DFT results

| crystal | system | method | remark | shortest distance across the site, Si-Si (charge state 0) [Å] |
|---|---|---|---|---|
| ordinary Si-Si bond near the interface between SiO<sub>2</sub> and Si(001) (model 3) | 1.5 Å into the Si from interface 1, at a site bonded to 1 O + 3 Si | HSE06 | one site in one model | 2.31 |